Calculations on Lu2ScNbO7 (No. 63) with MACE-MPA-0 (machine-learned potential) yield an energy of formation of -3.37 eV/atom. Calculations on Ba2BiInS5 (No. 36) with r2SCAN yield an energy of formation of -1.50 eV/atom. With LAK, we obtain for SrSn5Te6 (No. 12) (remark: doubtful: it includes the strain energy of another functional's geometry) an energy of formation of -0.39 eV/atom. Calculations on Lu2O2S (lutetium oxysulfide) (No. 164) with PBEsol yield an energy of formation of -3.23 eV/atom. With SOGGA, we obtain for BaCu2P2 (No. 139) an energy of formation of -0.58 eV/atom. With vdW-DF3-opt1, we obtain for H8As2ClF (No. 216) an energy of formation of -0.21 eV/atom. Calculations on anti-Ruddlesden–Popper Ca4As2O with MACE-MPA-0 (machine-learned potential) yield an energy of formation of -1.76 eV/atom. Calculations on Ti5MoRh4 (No. 123) with HSE06 yield an energy of formation of -0.80 eV/atom. Calculations on AsOF (No. 14) with LDA (remark: doubtful: it includes the strain energy of another functional's geometry) yield an energy of formation of -1.77 eV/atom. With optB88-vdW, we obtain for NbMoAuAl5 (No. 25) (remark: doubtful: it includes the strain energy of another functional's geometry) an energy of formation of -0.36 eV/atom. Calculations on Sc4Sb2PTe (No. 123) with r2SCAN yield an energy of formation of -1.26 eV/atom. With LDA, we obtain for CO2 (carbon dioxide) (No. 62) (remark: doubtful: it includes the strain energy of another functional's geometry) an energy of formation of -1.40 eV/atom. Calculations on Zr2OsSi2 (No. 12) with LDA (remark: doubtful: it includes the strain energy of another functional's geometry) yield an energy of formation of -0.89 eV/atom. With MACE-MPA-0 (machine-learned potential), we obtain for CoCu3Al4 (No. 65) an energy of formation of -0.30 eV/atom. With PET-OMat-S+D3(BJ) (machine-learned potential), we obtain for ordered Mg0.125Zn0.875Te (No. 121) an energy of formation of -0.43 eV/atom. Calculations on WNiCoCu (F-43m) with RPA@PBEsol (remark: doubtful: it includes the strain energy of another functional's geometry) yield an energy of formation of 0.19 eV/atom. Calculations on ordered YTe0.5S0.5 (No. 194) with LDA yield an energy of formation of -1.94 eV/atom. Calculations on InZr3Bi5 (No. 191) with HSE06 (remark: doubtful: it includes the strain energy of another functional's geometry) yield an energy of formation of -0.16 eV/atom. Calculations on CsRb3Cd4O2S4 (P1) with SevenNet-l3i5 (machine-learned potential) yield an energy of formation of -0.99 eV/atom. With r2SCAN, we obtain for Y2HfZrZn12 (P-6m2) an energy of formation of -0.30 eV/atom. With PBEsol+D3(BJ), we obtain for Mg2Sn2SiO8 (No. 12) an energy of formation of -2.18 eV/atom. Calculations on VBSe (R-3m) with r2SCAN+rVV10 yield an energy of formation of -0.82 eV/atom. With PBEsol, we obtain for Co6Ga5Ge (No. 65) (moments aligned ferromagnetically) an energy of formation of -0.29 eV/atom. With r2SCAN+rVV10, we obtain for NbWTa2Te8 (Pmm2) an energy of formation of -0.34 eV/atom.